Simulation summary

formula & space group & functional & formation energy per atom [eV per atom] \\
\hline
Ni$_{2}$Ba$_{6}$O$_{9}$ & #87 & r²SCAN+U & -2.35 \\